DFT results

formula & symmetry & system & theory & remark & result \\
\hline
W(110)/m-HfO$_{2}$(010)/W(110) (+5.6 O/nm²) & - & O atom (bonded to 1 W at 1.99 Å and 2 Hf at 2.09 to 2.14 Å; 2.2 Å from the defect's centre; 2.1 Å into the monoclinic HfO2(010) from the electrode's outer plane) at an O vacancy (1.8 Å into the monoclinic HfO2(010) from the electrode's outer plane) in a stack & PBEsol ΔSCF on r²SCAN geometries & atoms' shifts narrowly missed their lab check; one small model of the interface; the shift's zero is unsure by a few tenths of an eV & core-level O 1s binding-energy shift (relative to the mean line 3 to 5.5 Å from the metal in the monoclinic HfO2(010) without the defect) -0.58 eV; initial-state part of the O 1s shift (relative to the mean line 3 to 5.5 Å from the metal in the monoclinic HfO2(010) without the defect) 0.03 eV; final-state (screening) part of the O 1s shift (relative to the mean line 3 to 5.5 Å from the metal in the monoclinic HfO2(010) without the defect) -0.61 eV \\
amorphous In-Ga-Zn-O (In:Ga:Zn = 1:3:2) & - & O atom (neighbours Ga at 1.84 Å (which has 3 O), Zn at 1.94 Å (4 O), Ga at 2.17 Å (5 O), In at 2.28 Å (5 O); 2.93 Å from the defect) at interstitial H (charge -1; as H on metal; nearest metals Ga at 1.6 Å, Zn at 1.8 Å, Ga at 3.1 Å, In at 3.2 Å and Ga at 3.3 Å) & HSE06 ΔSCF on r²SCAN geometries & not checked against measurements; a learned potential made the glass; usually not the lowest form at this charge; without the cell's charged background, about 0.2 eV higher per unit of positive charge & core-level O 1s binding-energy shift (relative to its element's mean in the defect-free film) -0.05 eV \\
amorphous SiO$_{2}$ with an amorphous HfO$_{2}$ overlayer & - & O atom (bonded to 4 Hf at 2.06 to 2.65 Å; 2.5 Å from the defect's centre; 5.2 Å into the amorphous HfO2 from the interface) at interstitial H (charge +1; 4.0 Å into the amorphous HfO2 from the interface) in a stack & HSE06 ΔSCF & atoms' shifts narrowly missed their lab check; one small model of the interface; includes a wider rearrangement of the stack & core-level O 1s binding-energy shift (relative to the mean line inside the amorphous HfO2 without the defect) -0.25 eV \\
amorphous In-Ga-Zn-O (In:Ga:Zn = 3:1:1) & - & O atom (neighbours Ga at 1.84 Å (which has 4 O), Ga at 1.86 Å (4 O), In at 2.13 Å (5 O); 2.41 Å from the defect) at an O vacancy (charge +2; the missing O was bonded to 2 In and 1 Ga; nearest metals Ga at 2.1 Å, In at 2.2 Å, In at 2.3 Å, In at 3.1 Å and Zn at 3.4 Å) & HSE06 ΔSCF on r²SCAN geometries & not checked against measurements; a learned potential made the glass; without the cell's charged background, about 0.2 eV higher per unit of positive charge & core-level O 1s binding-energy shift (relative to its element's mean in the defect-free film) 0.65 eV \\
amorphous InGaO_x (In/Ga = 1/1) & - & O atom (neighbours Ga at 2.00 Å (which has 5 O), In at 2.09 Å (5 O), In at 2.13 Å (6 O)), defect-free quenched configuration #7 & r²SCAN ΔSCF & not checked against measurements; a learned potential made the glass & core-level O 1s binding-energy shift (relative to its element's mean in the defect-free film) -0.44 eV \\
amorphous InGaO_x (In/Ga = 3/1) & - & O atom (of a hydroxyl; neighbours In at 2.24 Å (which has 6 O), In at 2.28 Å (5 O), In at 2.33 Å (6 O); H at 1.004 Å; 1.0 Å from the defect) at interstitial H (charge +1; as a hydroxyl; nearest metals In at 2.6 Å, In at 2.6 Å, In at 2.6 Å, In at 2.8 Å and In at 3.2 Å) & r²SCAN ΔSCF & a learned potential made the glass; includes a lasting rearrangement of the glass; without the cell's charged background, about 0.2 eV higher per unit of positive charge & core-level O 1s binding-energy shift (relative to its element's mean in the defect-free film) 0.94 eV \\
Al$_{2}$O$_{3}$ on (0001) GaN & - & O atom (bonded to 3 Al at 1.85 to 1.89 Å; 2.8 Å from the defect's centre; 3.5 Å into the amorphous Al2O3 from the interface at the N face (000-1) of GaN) at interstitial H (charge +1; 5.3 Å into the amorphous Al2O3 from the interface at the N face (000-1) of GaN) in a stack & HSE06 ΔSCF & atoms' shifts narrowly missed their lab check; one small model of the interface; the glass has partly ordered; includes a wider rearrangement of the stack & core-level O 1s binding-energy shift (relative to the mean line inside the amorphous Al2O3 without the defect) 0.70 eV \\
monoclinic ZrO2 & P21/c & N on O's site next to Sr on Zr's site, charge +3, on the O site with 3 Zr at 2.05 to 2.16 Å, atom: O with 1 N at 1.27 Å, 2 Zr at 2.27 to 2.60 Å and 1 Sr at 2.41 Å, 1.3 Å from the defect & HSE06 ΔSCF on r²SCAN geometries & such values missed their lab check & core-level O 1s binding-energy shift (relative to the same site in the perfect crystal) 4.98 eV; core-level O 1s binding-energy shift (relative to the mean over O's sites in the perfect crystal) 4.73 eV \\
amorphous In-Ga-Zn oxide (In:Ga:Zn = 1:1:2) & - & O atom (of a hydroxyl; neighbours Ga at 1.85 Å (which has 4 O), Zn at 2.20 Å (4 O), In at 2.22 Å (5 O); H at 1.015 Å; 1.01 Å from the defect) at interstitial H (charge +1; as a hydroxyl; nearest metals Ga at 2.5 Å, In at 2.7 Å, Zn at 2.7 Å, Zn at 2.7 Å and Zn at 2.9 Å) & r²SCAN ΔSCF & a learned potential made the glass; without the cell's charged background, about 0.2 eV higher per unit of positive charge & core-level O 1s binding-energy shift (relative to its element's mean in the defect-free film) 1.49 eV \\
amorphous In2O3 & - & O atom (neighbours In at 2.06 Å (which has 5 O), In at 2.07 Å (5 O), In at 2.07 Å (6 O); 2.51 Å from the defect) at an O vacancy (charge 0; the missing O was bonded to 4 In; nearest metals In at 1.9 Å, In at 2.0 Å, In at 2.4 Å, In at 2.5 Å and In at 3.6 Å) & HSE06 ΔSCF on r²SCAN geometries & not checked against measurements; a learned potential made the glass; it may ionize in a larger cell & core-level O 1s binding-energy shift (relative to its element's mean in the defect-free film) -0.11 eV \\
m-HfO$_{2}$ & - & Y$_{Hf}$–Sc$_{Hf}$ center, charge 0, atom: O with 1 O at 1.49 Å, 1 Sc at 2.11 Å and 1 Hf at 2.21 Å, 2.1 Å from the defect & PBEsol ΔSCF on r²SCAN geometries & such values missed their lab check; less sure, as charge may have moved towards the hole & core-level O 1s binding-energy shift (relative to the same site in the perfect crystal) 2.28 eV; core-level O 1s binding-energy shift (relative to the mean over O's sites in the perfect crystal) 2.04 eV \\
clean (111) surface of aluminum & - & O atom (bonded to N, and to Al of the surface) of intact adsorbed N2O, adsorbed at a surface density of 0.91 × 10¹⁴ per cm² & r²SCAN ΔSCF on r²SCAN+rVV10 geometries & not checked against measurements; at best metastable, as a reacted form is lower & core-level O 1s binding-energy shift (relative to O bonded to N in gaseous N2O, after adding the adsorbate-free surface's work function) -6.64 eV; initial-state part of the O 1s shift (relative to O bonded to N in gaseous N2O, after adding the adsorbate-free surface's work function) -1.54 eV; final-state (screening) part of the O 1s shift (relative to O bonded to N in gaseous N2O, after adding the adsorbate-free surface's work function) -5.10 eV \\
amorphous InGaZn$_{4}$O$_{7}$ with an amorphous Al$_{2}$O$_{3}$ overlayer & - & O atom (bonded to 1 H at 0.97 Å and 2 Al at 1.87 to 1.88 Å; bonded to the added H; 2.7 Å into the amorphous Al2O3 from the interface) at an O vacancy with added 2 H (charge +4; 1.6 Å into the amorphous Al2O3 from the interface) in a stack & r²SCAN ΔSCF on HSE06 geometries & atoms' shifts narrowly missed their lab check; one small model of the interface; includes a wider rearrangement of the stack; atoms move off their sites; the passivant doesn't stay bonded at the defect & core-level O 1s binding-energy shift (relative to the mean line inside the amorphous Al2O3 without the defect) 2.47 eV \\
amorphous SiO$_{2}$ with an amorphous ZrO$_{2}$ overlayer & - & O atom (bonded to 1 H at 0.97 Å and 3 Zr at 2.16 to 2.37 Å; bonded to the added H; 4.5 Å into the amorphous ZrO2 from the interface) at interstitial H (charge +1; 4.6 Å into the amorphous ZrO2 from the interface) in a stack & PBEsol ΔSCF on HSE06 geometries & atoms' shifts narrowly missed their lab check; one small model of the interface & core-level O 1s binding-energy shift (relative to the mean line inside the amorphous ZrO2 without the defect) 1.77 eV; initial-state part of the O 1s shift (relative to the mean line inside the amorphous ZrO2 without the defect) 1.03 eV; final-state (screening) part of the O 1s shift (relative to the mean line inside the amorphous ZrO2 without the defect) 0.74 eV \\
clean (110) surface of In$_{0.5}$Ga$_{0.5}$As & - & O atom (bonded to H and C, and to Ga of the surface) of intact adsorbed iPrOH, adsorbed at a surface density of 0.69 × 10¹⁴ per cm² & PBEsol ΔSCF on r²SCAN+rVV10 geometries & not checked against measurements; the alloy is an ordered stand-in & core-level O 1s binding-energy shift (relative to O bonded to H and C in gaseous iPrOH) -0.54 eV \\
hydroxylated α-Al$_{2}$O$_{3}$(0001) (15.3 bridging OH/nm²) & - & O atom (in a molecule with no bond to the surface; bonded to C; accepting 2 H bonds from O) of intact adsorbed benzaldehyde, adsorbed at a surface density of 0.73 × 10¹⁴ per cm² & HSE06 ΔSCF on r²SCAN+rVV10 geometries & not checked against measurements; less sure, as electrons probably drifted into a level that the hole pulls down & core-level O 1s binding-energy shift (relative to O bonded to C in gaseous benzaldehyde) -1.01 eV \\
hafnium zirconium oxide HfZrO$_{4}$ & #7 & N$_{O}$–La$_{Zr}$ center, polar orthorhombic phase, Hf and Zr in alternate (001) planes, charge 0, on the O site with 2 Zr at 2.04 to 2.16 Å and 1 Hf at 2.13 Å, atom: O with 2 Hf at 2.10 to 2.20 Å, 1 Zr at 2.18 Å and 1 La at 2.49 Å, 2.5 Å from the defect & PBEsol ΔSCF on r²SCAN geometries & such values missed their lab check & core-level O 1s binding-energy shift (relative to the same site in the perfect crystal) -0.37 eV; core-level O 1s binding-energy shift (relative to the mean over O's sites in the perfect crystal) -0.15 eV \\
amorphous GaZnO_x (Ga/Zn = 1/1) & - & O atom (neighbours Ga at 1.82 Å (which has 4 O), Ga at 1.83 Å (4 O), Zn at 1.96 Å (4 O)), defect-free quenched configuration #3 & HSE06 ΔSCF on r²SCAN geometries & not checked against measurements; a learned potential made the glass & core-level O 1s binding-energy shift (relative to its element's mean in the defect-free film) 0.07 eV \\
amorphous In-Ga-Zn-O (In:Ga:Zn = 1:4:1) & - & O atom (neighbours Ga at 1.81 Å (which has 4 O), Ga at 1.92 Å (6 O), Ga at 1.94 Å (5 O)), defect-free quenched configuration #4 & HSE06 ΔSCF on r²SCAN geometries & not checked against measurements; a learned potential made the glass & core-level O 1s binding-energy shift (relative to its element's mean in the defect-free film) 0.17 eV \\
alpha-SnO & P4/nmm & F on O's site next to interstitial H, charge 0, atom: O with 4 Sn at 2.20 to 2.30 Å and 1 F at 2.80 Å, 2.6 Å from the defect & PBEsol ΔSCF on r²SCAN geometries & such values missed their lab check & core-level O 1s binding-energy shift (relative to the perfect crystal) 0.00 eV \\
amorphous In-Ga-Zn-O (In:Ga:Zn = 5:1:3) & - & O atom (neighbours Zn at 2.00 Å (which has 4 O), In at 2.11 Å (5 O), Zn at 2.15 Å (4 O), In at 2.22 Å (5 O); 3.76 Å from the defect) at an O vacancy holding one H (charge -1; as H on metal; the missing O was bonded to 2 In and 2 Zn; nearest metals In at 1.6 Å, In at 2.0 Å, Zn at 2.1 Å, Zn at 3.2 Å and Zn at 3.5 Å) & HSE06 ΔSCF on r²SCAN geometries & not checked against measurements; a learned potential made the glass; metals trap two of the electrons, and in HSE06 such forms are almost never as stable as charge +1; without the cell's charged background, about 0.2 eV higher per unit of positive charge & core-level O 1s binding-energy shift (relative to its element's mean in the defect-free film) 0.24 eV \\
HfO$_{2}$/SiO$_{2}$ gate stack on Si(001) & - & O atom (bonded to 1 Si at 1.57 Å and 1 Hf at 1.99 Å with an angle of 127°; 2.5 Å from the defect's centre; 0.3 Å into the amorphous HfO2 from the SiO2/HfO2 interface nearest the channel's upper face) at an O vacancy (charge 0; 2.7 Å into the amorphous HfO2 from the SiO2/HfO2 interface nearest the channel's upper face) in a stack & HSE06 ΔSCF & atoms' shifts narrowly missed their lab check; one small model of the interface & core-level O 1s binding-energy shift (relative to the same atom without the defect) 0.03 eV \\
nitrided SiO2 on the polar faces of 4H-SiC & - & O atom (bonded to 2 Si at 1.59 to 1.61 Å with an angle of 137°; 3.7 Å from the defect's centre; 3.1 Å into the amorphous SiO2 from the interface at the Si face (0001) of 4H-SiC) at a Si dangling bond (backed by three C) with added F (charge 0; at the interface at the Si face (0001) of 4H-SiC) in a stack & PBEsol ΔSCF on HSE06 geometries & atoms' shifts narrowly missed their lab check; one small model of the interface & core-level O 1s binding-energy shift (relative to the mean line inside the amorphous SiO2 without the defect) -0.32 eV; initial-state part of the O 1s shift (relative to the mean line inside the amorphous SiO2 without the defect) -0.20 eV; final-state (screening) part of the O 1s shift (relative to the mean line inside the amorphous SiO2 without the defect) -0.12 eV \\
Si(100)-(2×1), with one OH and one H on each dimer, and every OH on the same side of the row & - & O atom (in COS; bonded to C, and to Si of the surface) of reacted COS (inserted into a surface Si-Si bond), coverage 0.85 per nm² & r²SCAN ΔSCF on r²SCAN+rVV10 geometries & not checked against measurements; the surface is metastable, as it has a lower form; other products may be lower & core-level O 1s binding-energy shift (relative to O bonded to C in gaseous COS) -3.68 eV; initial-state part of the O 1s shift (relative to O bonded to C in gaseous COS) -1.12 eV; final-state (screening) part of the O 1s shift (relative to O bonded to C in gaseous COS) -2.56 eV \\
amorphous In-Ga oxide (In:Ga = 2:1) & - & O atom (of a hydroxyl; neighbours Ga at 1.99 Å (which has 5 O), Ga at 2.01 Å (6 O), In at 2.31 Å (6 O); H at 1.022 Å; 1.02 Å from the defect) at interstitial H (charge +1; as a hydroxyl; nearest metals Ga at 2.4 Å, Ga at 2.4 Å, Ga at 2.4 Å, In at 2.8 Å and In at 2.9 Å) & LAK ΔSCF on r²SCAN geometries & a learned potential made the glass; without the cell's charged background, about 0.2 eV higher per unit of positive charge & core-level O 1s binding-energy shift (relative to its element's mean in the defect-free film) 1.40 eV \\
hydroxyl-covered wurtzite-type ZnO(0001) bearing 5.6 bridge-bonded OH groups per square nanometer & - & O atom (bonded to H and C, and to Zn of the surface; donating an H bond to O) of intact adsorbed HCOOH, adsorbed at a surface density of 0.92 × 10¹⁴ per cm² & r²SCAN ΔSCF on r²SCAN+rVV10 geometries & not checked against measurements; the slab has an unscreened polarization field; at best metastable, as a reacted form is lower; a bond of the surface opens & core-level O 1s binding-energy shift (relative to O bonded to H and C in gaseous HCOOH) -4.94 eV; initial-state part of the O 1s shift (relative to O bonded to H and C in gaseous HCOOH) -2.53 eV; final-state (screening) part of the O 1s shift (relative to O bonded to H and C in gaseous HCOOH) -2.41 eV \\
amorphous InGaO_x (In/Ga = 1/5) & - & O atom (neighbours Ga at 1.79 Å (which has 4 O), In at 2.00 Å (4 O); 2.5 Å from the defect) at an O vacancy (charge +2; the missing O was bonded to 4 Ga; nearest metals Ga at 2.2 Å, Ga at 2.3 Å, Ga at 3.1 Å, Ga at 3.1 Å and Ga at 3.1 Å) & HSE06 ΔSCF on r²SCAN geometries & not checked against measurements; a learned potential made the glass; includes a lasting rearrangement of the glass; without the cell's charged background, about 0.2 eV higher per unit of positive charge & core-level O 1s binding-energy shift (relative to its element's mean in the defect-free film) -1.03 eV \\
amorphous Al2O3 on amorphous InGa3Zn2O8 & - & O atom (bonded to 3 Al at 1.77 to 1.86 Å; 3.3 Å from the defect's centre; 2.4 Å into the amorphous Al2O3 from the interface) at an O vacancy with added 2 H (charge +2; 0.9 Å into the amorphous InGa3Zn2O8 from the interface) in a stack & HSE06 ΔSCF & atoms' shifts narrowly missed their lab check; one small model of the interface; includes a wider rearrangement of the stack & core-level O 1s binding-energy shift (relative to the mean line inside the amorphous Al2O3 without the defect) 1.38 eV \\
bare NiSi(010), in the setting Pnma, whose b is the shortest axis & - & O atom (bonded to C and Ti, and to Si of the surface; one of 3 alike) of intact adsorbed Ti(OMe)4, coverage 0.89 per nm² & RPBE ΔSCF on r²SCAN+rVV10 geometries & not checked against measurements; the thin slab distorts; the surface is metastable, as it has a lower form; partly dissociated, with a bond stretched by over 18% & core-level O 1s binding-energy shift (relative to O bonded to C and Ti in gaseous Ti(OMe)4, after adding the adsorbate-free surface's work function) 0.47 eV \\
amorphous In-Ga-Zn-O (In:Ga:Zn = 4:1:1) & - & O atom (of those within 4 Å) whose 1s level changes most at an O vacancy holding one H (charge +1) & HSE06 ΔSCF on r²SCAN geometries & not checked against measurements; a learned potential made the glass; without the cell's charged background, about 0.2 eV higher per unit of positive charge; some sites include a lasting rearrangement of the glass & core-level O 1s binding-energy shift (relative to its element's mean in the defect-free film, mean over 21 sites) 0.41 eV; core-level O 1s binding-energy shift (relative to its element's mean in the defect-free film, lowest of 21 sites) -0.47 eV; core-level O 1s binding-energy shift (relative to its element's mean in the defect-free film, highest of 21 sites) 1.23 eV; core-level O 1s binding-energy shift (relative to its element's mean in the defect-free film, mean over the 4 sites where it's bonded to 2 In and 1 Ga) 0.37 eV; core-level O 1s binding-energy shift (relative to its element's mean in the defect-free film, mean over the 3 sites where it's bonded to 3 In) 0.01 eV; core-level O 1s binding-energy shift (relative to its element's mean in the defect-free film, mean over the 3 sites where it's bonded to 3 In and 1 Zn) 0.45 eV \\
amorphous Al2O3 on amorphous SiO2 & - & O atom (bonded to 3 Al at 1.77 to 1.82 Å; 2.2 Å from the defect's centre; 2.8 Å into the amorphous Al2O3 from the interface) at an O vacancy (charge 0; 2.6 Å into the amorphous Al2O3 from the interface) in a stack & r²SCAN ΔSCF on HSE06 geometries & atoms' shifts narrowly missed their lab check; one small model of the interface & core-level O 1s binding-energy shift (relative to the mean line inside the amorphous Al2O3 without the defect) 0.61 eV \\
o-Hf$_{0.5}$Zr$_{0.5}$O$_{2}$(100) on a-SiO$_{2}$ & - & O atom (bonded to 2 Hf at 2.08 to 2.22 Å and 1 Zr at 2.11 Å; 4.0 Å from the defect's centre; 4.6 Å into the orthorhombic Hf0.5Zr0.5O2 from the interface) at interstitial H (charge -1; 4.2 Å into the orthorhombic Hf0.5Zr0.5O2 from the interface) in a stack & PBEsol ΔSCF on HSE06 geometries & atoms' shifts narrowly missed their lab check; one small model of the interface; the alloy is an ordered stand-in & core-level O 1s binding-energy shift (relative to the same atom without the defect) -0.18 eV; initial-state part of the O 1s shift (relative to the same atom without the defect) -0.18 eV; final-state (screening) part of the O 1s shift (relative to the same atom without the defect) 0.00 eV \\